First-principles data

According to r²SCAN+rVV10, BrH2O2Sc (space group P-1, #2) has a net moment of 0.00 μB/atom.
According to DFT (PBE), LaGd2Fe (space group Pnma) has a net moment of 3.60 μB/atom.
At the hybrid DFT (HSE06) level, Ca2GeN4Si (space group I-4, #82) shows a net moment of 0.00 μB/atom.
At the DFT (r2SCAN) level, CaO7S2 (space group P2_1, #4) shows a net moment of 0.00 μB/atom.
At the DFT (r2SCAN) level, CaS2Tl2 (space group P-3m1, #164) shows a net moment of 0.00 μB/atom.
At the DFT (r2SCAN) level, Pb2Pd3Te (space group Cmcm, #63) shows a net moment of 0.00 μB/atom.
According to DFT (PBE), CaEuK4Te4 (space group I222, #23) has a net moment of 0.70 μB/atom.
According to DFT (PBE), BBe4NO4 (space group R3m, #160) has a net moment of 0.00 μB/atom.
According to r²SCAN+rVV10, Fr2BeOs(CN)6 (space group Fm-3m) has a net moment of 0.00 μB/atom.
At the r²SCAN+D4 level, BiBr4O4Sb3 (space group Amm2, #38) shows a net moment of 0.00 μB/atom.
At the DFT (r2SCAN) level, AuHg3Y4 (space group P4/mmm, #123) shows a net moment of 0.00 μB/atom.
At the r²SCAN+rVV10 level, Br2Cl2TiV (space group P2/c, #13) shows a net moment of 0.00 μB/atom.